| crystal | space group | case | functional | remark | result |
|---|---|---|---|---|---|
| La3CoAlS7 | #173 | (10-10) surface, top layer S, then LaS, from the bulk band edges | HSE06 | - | ionization potential 6.1 eV |
| Sr2Ti6O13 | #12 | (2 0 -1) surface, top layer O, then O and Sr | r2SCAN+U | - | isotropic surface stress f (tensile positive) 0.1 N/m |
| Ba3In2P4 | #15 | P_i center, defect formation energy minimized over growth conditions | r2SCAN+rVV10 with HSE06 band edges | - | charge-state -1 formation energy (EF at the VB maximum) 1.74 eV |
| antifluorite Ca2Ge | - | V_Ge center | HSE06 | further charges may be stable | transition level ε(+2/+1) measured from the VBM 0.93 eV; transition level ε(+2/+1) measured down from the CBM 0.10 eV; transition level ε(+1/0) measured from the VBM 1.01 eV; donor ionization energy (+1/0) 0.02 eV |
| α-Zn3(PO4)2 | C2/c | (11-2) surface, ending in Zn over ZnO2 | r²SCAN | - | specific surface energy 0.7 J m-2 |
| MgMoTeO6 | #18 | Cr_Mg center | r2SCAN+rVV10 with HSE06 band edges | further charges may be stable | transition level ε(+3/+1) measured from the VBM 0.68 eV; transition level ε(+3/+1) measured down from the CBM 3.51 eV; transition level ε(+1/0) measured from the VBM 3.58 eV; donor ionization energy (+1/0) 0.61 eV |
| 9R-BaRuO3 | R-3m | (10-14) surface, ending in half a plane of O over Ru | r²SCAN | - | change in distance of the outermost O atoms from the slab midplane on relaxation 0.52 Å |
| garnet Y3Al5O12 | - | diffusion of interstitial lanthanum, triply positive | r²SCAN | r2SCAN's barrier changed by -0.34 eV from the smaller supercell to the larger, so it may not be converged in the cell's size; In r2SCAN a form with the displaced host atom further from the guest, or the host further rearranged, lies up to 0.4 eV below the lowest compact form | three-dimensional migration energy 1.79 eV |